DFT results

When GaSi4C4N (No. 5) is calculated with r2SCAN meta-GGA, the density is 3.87 g/cm³, the energy relative to the most stable decomposition products is 50 meV/atom and the atomization energy per atom is 6.04 eV/atom.